AlSc2P3 (#187), P = 10 GPa by r2SCAN -> lattice parameter along the a axis 3.571 angstrom, length of lattice vector c 9.148 angstrom, theoretical density 3.448 g/cm3, mean NN distance 2.550 angstrom, shortest bond length from Al to its first coordination sphere 2.510 angstrom, largest Al–ligand distance in the first coordination shell 2.510 angstrom
rock salt AgCl by PBE0@PBE -> theoretical band gap 3.1 eV [expt.: band gap 3.2 eV (indirect)]
CdSb2 (#33) by PET-OMat-S (machine-learned potential) -> heat of formation 0.0 eV per atom
AlGaNAs (#156) by PBEsol -> mean density of states in a window of roughly ±0.2 eV centred on EF 0.079 states/eV per atom
CaF2-type NiSi2 by PBE -> mean density of states in a window of roughly ±0.2 eV centred on EF 0.303 states/eV per atom, Fermi velocity averaged over the Fermi surface 6.962 10⁵ m/s
FeMnLi2O4 (#15) by PBE+U -> maximum site-projected spin moment 4.260 Bohr magnetons
ZnBaGeSb2 (#187) by PBEsol -> mean density of states in a window of roughly ±0.2 eV centred on EF 0.182 states/eV per atom
V2YNaO6 (#31) by PBE+U -> lattice parameter along the a axis 7.692 angstrom, lattice parameter b 5.488 angstrom, length of lattice vector c 5.243 angstrom